{"formula": "BaPtSi3", "sg": "I4mm", "case": "(100) surface plane, 8.8 Å film", "xc": "r2SCAN+rVV10", "remark": "doubtful", "average DOS within approximately ±0.2 eV of the Fermi level [states/eV per atom]": 0.363}
{"formula": "EuFe2As2", "sg": "I4/mmm", "case": "(101) surface plane, 11.0 Å film", "xc": "GGA-PBEsol", "net spin moment [μ_B/atom]": 1.65}
{"formula": "GeTiO3", "sg": "R-3", "case": "free-standing 2D crystal, 2 layers", "xc": "HSE06", "calculated minimum direct band gap [eV]": 2.706}
{"formula": "NaMnH4", "sg": "Cmmm", "xc": "GGA-PBEsol", "V/N [Å³ per atom]": 9.8}